A-La2O3, Re atom occupying a La lattice site by HSE06 (remark: a further charge may be stable) → most positive stable charge 4 e, lowest thermodynamically stable charge state -4 e
Ta(NtBu)(NEt2)3 adsorbed on bare Cu(111), adsorbed as the whole molecule, 0.67 per square nanometre by vdW-DF2 (remark: the same calculation in r2SCAN+rVV10 missed its lab check) → adsorption energy E_ads (negative = exothermic) -0.93 eV
free-standing Hf0.5Zr0.5O2 slab (parent phase: polar orthorhombic Pca21, orientation: (001), cation layers: 3), bare faces, alternately stacked Hf and Zr planes, polar direction parallel to c by r²SCAN+rVV10 (remark: not checked against measurements; it may have no barrier to the lower form; only metastable) → polar displacement at the film centre normalised to bulk, projected on the bulk polarisation direction 40 %, size of the in-plane polar shift between the cation and anion sublattices in the middle of the film 0.021 angstrom, polar displacement of cations relative to anions at the film center, toward the positive surface 0.117 angstrom
dimerized Si(100) (2×1) carrying 1.7 Br atoms/nm² on former H sites of an adlayer of one H per dimer atom, recoil ejection of Br from the surface, outward normal impulse on an outermost bromine atom bound to 1 surface silicon atom, 1.18 nm² simulation cell at 0 K by r²SCAN (remark: this method missed its lab check on differences between elements' cohesive energies) → E_removal (neutral Br to infinite separation, unrelaxed) 3.66 eV
a-Si2N2O with NH2, OH and NH surface densities of 1.7, 3.4 and 3.4 nm⁻², reaction O-H* + B2H6 → O-BH2* + BH3* + H2 (with further changes of bonds), 10 Pa gas pressure, 1.18 nm² cell by transition-state theory on optB88-vdW//r²SCAN+rVV10 (remark: r2SCAN+rVV10 missed its lab check on sticking probabilities; a lower path may exist; its edge-sharing tetrahedra may be unusually reactive; one patch of a glass that a learned potential made; other bonds change too; the slab has a lower form) → base-10 logarithm of the per-site net rate in s⁻¹ at 150 °C, assuming no competing reactions -4.2, base-10 logarithm of the per-site net rate in s⁻¹ at 250 °C, assuming no competing reactions -3.2, base-10 logarithm of the per-site net rate in s⁻¹ at 350 °C, assuming no competing reactions -2.5, base-10 logarithm of the per-site net rate in s⁻¹ at 450 °C, assuming no competing reactions -2.0
aniline adsorbed on Ru(0001), with a quarter layer of O in hcp hollows (2×2), adsorbed as the whole molecule, 0.99 per square nanometre by r²SCAN+rVV10 → deformation energy of the surface 0.07 eV, molecular deformation energy on adsorption 0.04 eV, E_int between the deformed adsorbate and surface -1.88 eV, nonlocal dispersion contribution to the adsorption energy -0.57 eV
amorphous mixed oxide of indium, gallium and zinc in the atomic proportions 1:1:4, Zn atom (neighbours O at 1.92, 2.04, 2.08 and 2.11 Å; nearest metal Zn at 2.76 Å; 1.85 Å from the defect) at an O vacancy (charge +1; the missing O was bonded to 4 Zn; nearest metals Zn at 1.8 Å, Zn at 1.9 Å, Zn at 2.0 Å, Zn at 3.0 Å and Zn at 3.3 Å) by HSE06 on r²SCAN geometries (remark: a learned potential made the glass; it may ionize in a larger cell; this form is never the stable one in HSE06) → atomic s spin population ρ_s in the PAW sphere 0.008 electrons, p-projected spin density integrated over the atomic PAW sphere 0.009 electrons, atomic d spin population ρ_d within the PAW radius 0.009 electrons
HfO2 (space group Pca2_1, No. 29), C atom occupying a Hf lattice site, best-case growth conditions for incorporation, μ_C = -1.89 eV and μ_Hf = -9.15 eV with the elemental standard states as zero by r²SCAN with HSE06 band edges + a polaron self-interaction correction (remark: not checked against measurements) → formation energy at the VBM for charge state +1 1.23 eV